Calculated properties

Within MACE-MPA-0 (machine-learned potential), a neutral Ga vacancy defect (v_Ga) (site 1 of 5) in AlGa₅N₄P₂ (P3m1, No. 156) (supercell size: 36 atoms, reference: pure elements) is found to have a formation enthalpy of 0.43 eV. A neutral Cd vacancy defect (v_Cd) (3-fold site) in Cd₄RbAs₃ (R3̄m, No. 166) (supercell size: 32 atoms, reference: pure elements) was studied in PBE (remark: doubtful: it includes the strain energy of another functional's geometry), where its formation enthalpy equals 1.58 eV.